Calculated properties

compound, space group, system, functional, remark, result
clean Al(111) single-crystal surface, -, "ordered monolayer of the alcohol C10H5F17O (R-OH → RO* + ½ H2, R = 1H,1H,2H,2H-perfluorodecyl), 2.42 molecules/nm², 1 per cell", rev-vdW-DF2, not checked against measurements, work function of the uncoated surface 4.27 eV
"(NH2 + H)/Si(100)-(2×1) (one pair per dimer, all NH2 on one side of the row)", -, "C atom (bonded to 3 H and C; one of 3 alike) of intact adsorbed AlEt3, adsorption density 0.85 nm⁻²", PBEsol ΔSCF on r2SCAN+rVV10 geometries, not checked against measurements, core-level C 1s binding-energy shift (relative to C bonded to 3 H and C in gaseous AlEt3) -1.84 eV
the reaction Si2H6* + Br* → SiH3SiH2* + HBr* on Sc/Si-terminated ScSi(010) (axes c < a < b), -, -, rev-vdW-DF2, "this method missed its lab check; no saddle, and the path may rise further", energy of the proposed path's top above the separately adsorbed reactants 3.04 eV
Mg on Ta's site in amorphous Ta50N32O18, -, mean over sites, RPBE on r2SCAN geometries, not checked against measurements; a learned potential made the glass; sites were chosen for an easy hop of the host's atom, binding energy to a neighbouring Ta vacancy (positive if they attract) 0.04 eV; activation energy of the vacancy hop relative to Ta's own (barrier difference less binding) -1.15 eV
"m-ZrO2(-111) surface, adsorbate-free", -, "reaction ZnEt2 → ZnEt* + Et* (dissociative adsorption), A_cell = 1.33 nm²", r2SCAN+rVV10, the saddle may be that of another motion, computed gap of the thin slab with its surface states (at the transition state) 2.60 eV
wurtzite GaN, -, "tin-on-gallium substitution neighboring a cadmium-on-gallium substitution (Sn_Ga–Cd_Ga), charge +1, spin 1/2, about Cs symmetry, nucleus: Ga with 4 N at 1.93 to 1.95 Å, 1.95 Å from the atom with the most spin", PBEsol on HSE06 geometries, the isotropic part lacks core polarization, isotropic ⁶⁹Ga hyperfine coupling a -44.7 MHz; axial ⁶⁹Ga hyperfine coupling b (A∥ = a + 2b) 1.86 MHz
hydroxylated α-Al2O3(0001) surface with 15.3 nm⁻² of bridging OH, -, "reaction O-TiCl3* + H2O → O-TiCl2(OH)* + HCl (co-reactant's ligand exchange; following O-H* + TiCl4 → O-TiCl3* + HCl; the grafted Ti is bonded to one O and two OH of the surface), A_cell = 1.37 nm²", transition-state theory on rev-vdW-DF2//r2SCAN+rVV10, r2SCAN+rVV10 missed its lab check on barriers; the products lie above the transition state, "log10 of the rate of crossing the barrier in s⁻¹ (from the gas at 1 Torr, per free site, 100 °C) -0.1; log10 of the rate of crossing the barrier in s⁻¹ (from the gas at 1 Torr, per free site, 200 °C) 0.3; log10 of the rate of crossing the barrier in s⁻¹ (from the gas at 1 Torr, per free site, 300 °C) 0.6; log10 of the rate of crossing the barrier in s⁻¹ (from the gas at 1 Torr, per free site, 400 °C) 0.8; log10 of the rate constant of crossing the barrier in s⁻¹ (from the adsorbed state, 100 °C) 0.9; log10 of the rate constant of crossing the barrier in s⁻¹ (from the adsorbed state, 200 °C) 3.2"
bare bixbyite Y2O3(111) surface, -, "reaction Y* + GaCl3(g) → [1 Ga in Y's place]* + YCl3(g) at a top Y atom (originally bonded to 5 O), 1.94 nm² slab cell", rev-vdW-DF2//r2SCAN+rVV10, not checked against measurements, reaction energy of the conversion 1.75 eV
amorphous SiO2 with a surface OH density of 4.1 nm⁻², -, "reaction (O)2SiH(NMe2)* + H2O → (O)2SiH(OH)* + HNMe2 (co-reactant's ligand exchange; following O-H* + SiH(NMe2)3 → O-SiH(NMe2)2* + HNMe2 and then O-H* + O-SiH(NMe2)2* → (O)2SiH(NMe2)* + HNMe2; the grafted Si is bonded to two O of the surface), A_cell = 1.45 nm²", HSE06-D3(BJ)//r2SCAN+rVV10 with a ωB97M-V cluster correction, not checked against measurements; one patch of a glass that a learned potential made, "adsorption energy before reaction (negative if bound) -0.53 eV; reaction energy (from the separated reactants to the separated products) -0.30 eV; reaction energy (from the separated reactants to the adsorbed products, before desorption) -0.94 eV; desorption energy of the gaseous product 0.65 eV"
gas-phase reaction IrBr3 → IrBr2 + Br, -, -, a collision-limit estimate on CCSD(T)//PBE0-D3(BJ), not checked against measurements; a ground state's spin is unsure; spin-orbit coupling is treated only roughly; the program warned about an electronic state, log10 of an upper bound on the high-pressure rate constant in s⁻¹ (200 °C) -6.5; log10 of an upper bound on the high-pressure rate constant in s⁻¹ (300 °C) -2.7; log10 of an upper bound on the high-pressure rate constant in s⁻¹ (400 °C) -0.1
methylated silica glass (SiCOH) with three Si atoms per methyl group (simulation cell Si30C10O55H30), -, "reaction Si-CH3 + H2S → Si-SH + CH4 of one molecule with one Si-CH3 bond, at one 1.84 Å Si–C linkage selected for a low-energy saddle point, target Si bonded to 3 O and 1 C, leaving C to 3 H and 1 Si, with Si–C–X angles of 109°, 111° and 112°", r2SCAN+rVV10, this method missed its lab check on reaction energies; the glass is a bond-switching model, "reaction energy (from the free gas and the empty glass, with the by-product removed to the gas, negative if favourable) -0.62 eV"
HfZrO4, Pc, "W on Hf's site next to interstitial H, net spin 1 μB at charge 0 and 2 μB at charge -1, in a metastable form at charge -1", DD-r2SCAN, one vibration describes it poorly; such values missed their lab check, "Huang Rhys factor (charge 0, from the geometry of charge -1) 40; effective phonon energy (charge 0, along the 0/-1 configuration coordinate) 35 meV; Huang Rhys factor (charge -1, from the geometry of charge 0) 62; effective phonon energy (charge -1, along the 0/-1 configuration coordinate) 22 meV"
uncovered (110) face of tungsten, -, "surface W atom (bonded to 10 W, and to C and Ni of the adsorbate; level with the adsorbate-free surface's top heavy atom; one of 2 alike) beside the adsorbed product of the step Ni(CO)4 → Ni(CO)3* + CO*, adsorption density 0.88 nm⁻²", PBEsol ΔSCF on r2SCAN+rVV10 geometries, "its lab check passed, but had no case like this; the product may have lower forms", "core-level W 4f7/2 binding energy (from the Fermi level, calibrated to one measured line) 31.17 eV; core-level W 4f7/2 binding-energy shift (relative to the substrate's own line) -0.22 eV"
added S atom at a regular Si-Si bond near the Si4O5N2/Si(001) interface, -, "depth in a-Si4O5N2 = 0.1 Å, relative to interface 2", hybrid DFT (HSE06), one site in one model; shallow levels aren't counted; the passivant doesn't stay bonded at the defect; includes a wider rearrangement of the stack, stable charge across the gap of Si 0.00 e
gas-phase reaction W(CO)5(PF3) → W(CO)5 + PF3, -, -, a collision-limit estimate on r2SCAN-D4//PBE0-D3(BJ), not checked against measurements, log10 of an upper bound on the high-pressure rate constant in s⁻¹ (200 °C) -0.9; log10 of an upper bound on the high-pressure rate constant in s⁻¹ (300 °C) 2.5; log10 of an upper bound on the high-pressure rate constant in s⁻¹ (400 °C) 4.9
Mg at the (10-13)[1-210] symmetric tilt boundary in hexagonal close-packed Ru, -, "Ru-site substitution, solute areal density 4.5 nm⁻²", PBEsol + Landauer transport, the same calculation in r2SCAN missed its lab check on pure metals' clean boundaries; may not be converged, specific resistance added to the clean boundary's 0.347 fΩ m²; specific resistance 0.667 fΩ m²; mean electron reflection probability 53.8 %; Landauer conductance per area 0.8064 ×10¹⁵ S/m²